PET-OMAD-S (machine-learned potential) run on K4HClBr2 [P2/m, monoclinic] finished: bulk modulus = 14 GPa
MACE-MPA-0 (machine-learned potential) run on Zn2GaBiO6 (zinc gallium bismuth oxide) [R3, rhombohedral] finished: bulk modulus = 164 GPa
DFT-PBEsol run on CaIn2Sb (calcium indium antimonide) [P4/mmm, tetragonal] finished: bulk modulus = 43 GPa
PET-OMat-S (machine-learned potential) run on VCoGe (vanadium cobalt germanide) [P4/nmm, tetragonal] finished: bulk modulus = 135 GPa